We ran r2SCAN meta-GGA on MgNb (space group R-3m) and found that its E_f is 0.3 eV/atom.

When Mg2As2O7 (space group Fd-3m) is calculated with HSE06 hybrid DFT, the calculated band gap Eg is 2.5 eV.

We ran r2SCAN meta-GGA on Cd3IrO6 (space group P-31c) (remark: the magnetic order is undecided) and found that its magnetic moment is 0.0 μ_B/atom.

When CoAl3O6 (space group R32) is calculated with r2SCAN meta-GGA, the modulus of rigidity (G) is 166 GPa and the tensile modulus is 411 GPa.

When D019 trititanium aluminide is calculated with r2SCAN meta-GGA, the density ρ is 4.28 g/cc, the formation energy ΔEcp relative to the most competing phases is -41 meV atom⁻¹, the cohesive energy Ec is 4.71 eV/atom and the DOS at EF is 0.53 per eV per atom. Experiment gives Ti3Al (P63/mmc) a density of 4.2 g/cm³.

We ran r2SCAN with spin-orbit coupling in second variation on Fe5SiB2 (space group I4/mcm) and found that its orbital contribution μL to the moment of the most magnetic atom in r²SCAN is 0.040 μB.

We ran r2SCAN meta-GGA on Mg4VO5 (space group R-3m) and found that its magnetic moment is 0.0 μ_B/atom.

When InRhTiO5 (space group Cc) is calculated with r2SCAN meta-GGA, the density ρ is 6.59 g/cc, the formation energy ΔEcp relative to the most competing phases is 68 meV atom⁻¹ and the cohesive energy Ec is 5.38 eV/atom.